{"compound": "cubic sodium sulfide (111) on top of trigonal calcium iodide (0001)", "method": "r²SCAN+rVV10", "interface separation energy [J m-2]": 0.202, "shortest interatomic distance across the interface [angstrom]": 3.70, "potential step due to the interface dipole [eV]": -0.0923}
{"compound": "Fm-3m Ca(111) on Fm-3m ThO2(111), fit 2", "method": "r²SCAN+rVV10", "remark": "this method failed a lab check: work of separation", "interface separation energy [J m-2]": 1.05}